{"compound": "SiO₂ on silicon(001) strained 1.5% in biaxial tension", "system": "Si atom (bonded to 3 Si at 2.35 to 2.52 Å; 2.1 Å from the defect's centre; 8.6 Å into the Si from the interface) at a Si vacancy (charge 0; 7.6 Å into the Si from the interface) in a stack", "method": "HSE06 ΔSCF", "remark": "atoms' shifts narrowly missed their lab check; one small model of the interface; the frozen core made Si's shifts 12% too large in test molecules", "Si 2p binding energy shift with respect to the same atom without the defect [eV]": 0.24}